Computed values

According to HSE06 hybrid DFT, AuCuZn (P3m1, no. 156) has a volume of 14.6 Å³/atom.